Computed values

alpha-gallium(III) nitride, Ca on the Ga site next to Fe on the Ga site, charge -1, spin 5/2, about Cs symmetry, nucleus: Ga with 4 N at 1.90 to 1.96 Å, 3.21 Å from the atom with the most spin, mean of 2 alike
functional: DFT-HSE06
remark: the isotropic part lacks core polarization
⁶⁹Ga A-tensor eigenvalue of least magnitude: 7.28 MHz
⁶⁹Ga principal hyperfine coupling constant (second largest in magnitude): 7.85 MHz
principal value of A(⁶⁹Ga) with the greatest magnitude: 12.0 MHz

monoclinic HfO2 (P21/c), Lu on Hf's site next to Zr on Hf's site, charge +1, spin 1, about C1 symmetry, nucleus: O with 2 Hf at 2.11 to 2.27 Å and 1 Lu at 2.25 Å, with the most spin
functional: DFT-HSE06
spin-up minus spin-down p occupation in the atom's PAW sphere: 0.646 electrons

amorphous InGaZnO4 surface carrying 6.9 × 10¹⁴ OH/cm², band of the Ga-O stretch of O bonded to three Ga and Zn (mixed with the Zn-O stretch of O bonded to three Ga and Zn; one mode per cell) at the reacting site before the step O-GaMe2* + H2O → O-GaMe(OH)* + CH4 (earlier: GaMe3 binds at O-H and loses Me as CH4), slab model with a cell area of 1.2 nm²
functional: r2SCAN+rVV10
remark: not checked against measurements; one small patch, and a learned potential made the glass; less sure, as it couples to atoms that were held
infrared intensity per cell for polarization perpendicular to the surface: 1.2 km/mol

aqueous [Co(C10H12N2O8)(OH)]³⁻, distorted octahedral, quartet, ligand bound by 2 amine N and 3 carboxyl O; ligand, in any protonation state: ethylenediaminetetraacetate
functional: ωB97M-V/SMD//B3LYP-D4 with no outer waters
Co charge in Knizia's intrinsic atomic orbital scheme: 1.35 e
intrinsic atomic orbital charge on the ethylenediaminetetraacetate ligand: -3.53 e
OH ligand charge (IAO): -0.82 e
max q_IAO(H): 0.356 e
Nα − Nβ on Co: 2.75

RuSi (Pm-3m), He trapped at a vacancy of Ru, He next to 8 Si and 6 Ru
functional: DFT-r2SCAN
nearest He–Si separation: 2.45 Å
nearest He–Ru separation: 2.93 Å
He–vacancy distance (vacancy on the nearest ideal Ru site): 0.00 Å

hydrogen transfer to the surface (Si3H8* → SiH3SiH2SiH2* + H*) on Si-terminated Mo3Si(110) with an initial Si adatom density of 8.9 nm⁻², periodic surface cell of 1.35 square nanometres
functional: harmonic transition-state theory on optB88-vdW//rev-vdW-DF2
remark: the same calculation in rev-vdW-DF2 missed its lab check on clean surfaces' barriers
log₁₀ of the forward rate constant kf (s⁻¹) at 200 °C: 5.8
log₁₀ of the forward rate constant kf (s⁻¹) at 300 °C: 6.7
log₁₀ of the forward rate constant kf (s⁻¹) at 400 °C: 7.4
log10(k_rev/s⁻¹) at 300 °C, per site at unit coverages: 2.5
log10 of the reactive sticking probability at 300 °C: -3.6

Ru(0001) covered by a quarter monolayer of hcp-hollow O in a (2×2) structure, band of the skeletal bend at N bonded to two C and Ti (mixed with the skeletal bend at Ti bonded to three N, two O and three Ru; 2 modes per cell) at the reacting site after the step Ti(NMe2)4 → Ti(NMe2)3* + NMe2*, slab model with a cell area of 1.0 nm²
functional: DFT-PBEsol
remark: not checked against measurements; the product may have lower forms
infrared intensity per cell for polarization perpendicular to the surface: 0.4 km/mol

Cu-for-Si substitution at the fluorite CoSi2 Σ3 (112)[1-10] STGB, solute at its minimum-energy site, area per solute 1.04 nm²
functional: DFT-r2SCAN
r_min(Cu–Si) measured from the solute: 2.36 Å
r_min(Cu–Co) measured from the solute: 2.44 Å
Q_Bader(Cu solute): 0.02 e
Voronoi cell volume of the Cu solute: 13.1 Å^3